According to transition-state theory on HSE06-D3(BJ)//r²SCAN+rVV10 with a ωB97M-V cluster correction, the etch step (*O)SiF3 + HF(g) → *OH + SiF4(g) (HF breaking the last Si-O back bond; once the site has reacted with 2 HF) on fluorine-covered α-cristobalite SiO<sub>2</sub>(101) at 4.9 F atoms/nm² (1.63 nm² surface cell) (remark: r2SCAN+rVV10 missed its lab check on barriers) has a log10 of the rate of crossing the barrier in s⁻¹ (from the gas at 1 Torr, per free site, 25 °C) of -13.9, a log10 of the rate of crossing the barrier in s⁻¹ (from the gas at 1 Torr, per free site, 250 °C) of -7.0, a log10 of the rate of crossing the barrier in s⁻¹ (from the gas at 1 Torr, per free site, 600 °C) of -3.3, a log10 of the rate constant of crossing the barrier in s⁻¹ (from the adsorbed state, 25 °C) of -9.2, a log10 of the rate constant of crossing the barrier in s⁻¹ (from the adsorbed state, 250 °C) of -0.2 and a log10 of the rate constant of crossing the barrier in s⁻¹ (from the adsorbed state, 600 °C) of 4.6.
At the r2SCAN level, the 9 O atoms (those within 4 Å of the defect) at interstitial H (charge -1; as H on metal; nearest metals Ga at 1.6 Å, Ga at 2.3 Å, In at 2.5 Å, Ga at 3.0 Å and Ga at 3.2 Å) in amorphous InGaZnO4 (cooled at 270 K/ps) (remark: not checked against measurements; a learned potential made the glass; usually not the lowest form at this charge; without the cell's charged background, about 0.2 eV higher per unit of positive charge) shows a mean initial-state O 1s binding-energy shift (relative to the same atoms without the defect) of -0.09 eV.
According to rev-vdW-DF2, the reaction Ru(dmpd)* + H* → Ru* + Hdmpd* on Ru(10-11) (Hdmpd: 2,4-dimethyl-1,3-pentadiene, dmpd: 2,4-dimethylpentadienyl) (remark: this method missed its lab check; close to its periodic image, so may depend on the cell's size; the saddle is only one stage's, and another may be higher; DFT didn't follow the whole path; an earlier saddle may be higher) has an activation barrier from the separately adsorbed reactants of 1.42 eV.
According to DD-RSH-CAM, Gd on Si's site in diamond cubic Si [Fd-3m] (remark: not converged with the cell's size; a charge may not be stable; this method missed its lab check; 4f levels left out) has a transition level above valence band (+1/0) of 0.43 eV, a transition level below conduction band (+1/0) of 0.66 eV, a transition level above valence band (0/-1) of 0.60 eV and a transition level below conduction band (0/-1) of 0.49 eV.
At the transition-state theory on optB88-vdW//r²SCAN+rVV10 level, bis(cyclopentadienyl)dimethylhafnium adsorbed on a full inhibitor layer of butanethiol (bound by BuSH + OH* → C4H9S* + H2O; 3.3 per nm²), less one molecule per cell, on amorphous HfO2 with 6.7 OH per nm² (1.19 nm² cell) (remark: not checked against measurements; one patch of a glass that a learned potential made; with estimated vibrations) shows a Arrhenius activation energy of molecular desorption (250 °C) of 0.93 eV, a log10 of the rate constant of molecular desorption in s⁻¹ (150 °C) of 6.7, a log10 of the rate constant of molecular desorption in s⁻¹ (250 °C) of 8.9 and a log10 of the rate constant of molecular desorption in s⁻¹ (350 °C) of 10.3.
According to rev-vdW-DF2, adsorbed Si<sub>2</sub>H<sub>6</sub> on Sc–Si-terminated ScSi(010) (lattice constants ordered c < a < b) has a zero-point energy change on adsorption of -0.04 eV, a net Bader charge on the adsorbate of -1.14 e, a work function change on adsorption (one adsorbate per 1.16 nm²) of 0.74 eV and a highest harmonic wavenumber of the adsorbate of 2082 cm-1.
According to rev-vdW-DF2, the dissociation of cyclo[CH(O)CH<sub>2</sub>CH<sub>2</sub>CHCHCH<sub>2</sub>CH<sub>2</sub>CH]* into COD* and O* on the Cu(111) surface (cod: 1,5-cyclooctadiene) (remark: this method missed its lab check) has an activation barrier from the adsorbed reactant of 0.75 eV.
At the PBEsol ΔSCF on r²SCAN+rVV10 geometries level, a surface Mo atom (bonded to 10 Mo, and to O of the adsorbate; level with the adsorbate-free surface's top heavy atom; one of 2 alike) beside reacted H2O (split into OH (on Mo) and H (on Mo)) on uncovered (110) face of molybdenum (adsorbed at a surface density of 0.89 × 10¹⁴ per cm²) (remark: other products may be lower) shows a core-level Mo 3d5/2 binding energy (from the Fermi level, calibrated to one measured line) of 227.80 eV and a core-level Mo 3d5/2 binding-energy shift (relative to the substrate's own line) of -0.09 eV.
According to r²SCAN + T-matrix and Boltzmann transport, Al-site As in wurtzite AlN (q = +2, w/o free-carrier scattering, directional avg.) (remark: this method missed its lab check on dopants that give free carriers; the defect's scattering is probably a little low) has a threshold defect concentration (lowering the lattice thermal conductivity at 300 K by 10%) of 8.4e+18 cm⁻³ and a threshold defect concentration (lowering the lattice thermal conductivity at 300 K by 50%) of 1.1e+20 cm⁻³.